Computed values

Compound; Space group; Case; Functional; Remark; Result
hexagonal In1 Lu1 Pt2; P6_3/mmc, no. 194; compare: mixture; RPBE against the same mixture relaxed again; -; E_RPBE(compound) − E_RPBE(competing-phase mixture) -14 meV/atom
monoclinic Ba1 Be1 F4 O2 Si1; P2_1, no. 4; -; HSE; -; computed minimum vertical gap between the valence and conduction bands 7.59 eV
hexagonal Al1 Cu1 Y1; P-62m, no. 189; -; r²SCAN; -; volume 19.0 Å3/atom
monoclinic O36 Os1 Si12 Ti5; C2, no. 5; -; r2SCANh; the magnetic order is undecided; magnetization M 0.04 μ_B/atom
hexagonal N6 Pb2 Sc7(0001) surface; P6_3/mmc, no. 194; -; r2SCAN+rVV10; -; γ_surf 0.41 J/m2
hexagonal Al2 As2 Ba1; P6_3/mmc, no. 194; -; r²SCAN; -; magnetization M 0.00 μ_B/atom
orthorhombic Ge5 Y2(110) surface; Immm, no. 71; -; r²SCAN; -; work function φ 3.81 eV
orthorhombic boron oxyfluoride (BOF); Pca2_1, no. 29; -; r2SCAN+rVV10; -; "self-trapping energy E_ST of a hole 1.18 eV; separation between the STH level and the top of the valence band 3.04 eV"
rhombohedral As24 Co7 Cr1; R-3, no. 148; -; r²SCAN; -; ΔE_f -0.26 eV per atom
PbCd2S3; P-3m1; -; r²SCAN; -; magnetization M 0.00 μ_B/atom
Ba16Cu7ThHfTe7O48; P4/mmm; -; r2SCAN+U; -; "crystallographic density D_x 6.98 g/cm^3; formation energy ΔE_cp relative to the most competing phases 21 meV/atom"
trigonal Al1 C3 N1 Si3; P3m1, no. 156; Mg replacing Al (Mg_Al); r2SCAN, against HSE06's band edges; -; "acceptor ionization energy ΔE_A from the valence band edge 0.59 eV; deepest defect level measured from the nearest band edge 0.59 eV; defect-related photoluminescence (PL) peak energy 2.14 eV; classical barrier for nonradiative carrier capture 2.69 eV"
cubic Be1 Rh1; Pm-3m, no. 221; -; r²SCAN; -; "shear modulus 113 GPa; E-modulus 291 GPa"
monoclinic B7 F64 Fe1 Sb8; Cm, no. 8; -; r2SCAN+rVV10; -; computed energy gap 2.80 eV
Ca2CuNbO6; P21/c; -; r²SCAN; -; "shear modulus 89 GPa; E-modulus 227 GPa"
tetragonal Ba2 Nb7 O8 Se2; I4/mmm, no. 139; -; r²SCAN; -; "shear modulus 75 GPa; E-modulus 187 GPa"
triclinic F27 Ti7; P1, no. 1; -; r2SCAN+U+rVV10; -; ΔE_f -3.55 eV per atom
rhombohedral Br1 Sb1 Y2 Zn1; R-3m, no. 166; -; r²SCAN; the magnetic order is undecided; "maximum local magnetic moment 0.06 μ_B; net magnetization 0.02 T; absolute DOS spin polarization at E_F 23 %"
M'-yttrium tantalate; -; -; r²SCAN; -; ε_∞ (r2SCAN) 4.30
tetragonal Al1 Mn2 Ni5; P4/mmm, no. 123; -; r²SCAN; -; compression modulus 175 GPa
Sc2Ni12Ge7; P-6; (20-21) surface, no spin; r²SCAN; -; γ_surf 1.67 J/m2
monoclinic Br1 Cu16 P1 Se23 Sn8 Te7 Zn8; Cm, no. 8; -; HSEsol; -; volume 23.9 Å3/atom
tetragonal Ca1 Cu2 S4 Si1; I-42m, no. 121; face: (0 0 1); r2SCAN+rVV10; -; "mean specific surface energy of the Wulff polyhedron 0.60 J/m2; Wulff area fraction of the main facet family 56 %; Wulff shape flatness 1.35; crystal elongation from the Wulff construction 1; Wulff crystal sphericity 0.91; formation energy ΔE_f for a 5 nm crystallite -0.909 eV per atom"
monoclinic Al2 Ga1 N5 Si1 Zn1(100) surface; P2_1, no. 4; -; r²SCAN; -; γ_surf 2.17 J/m2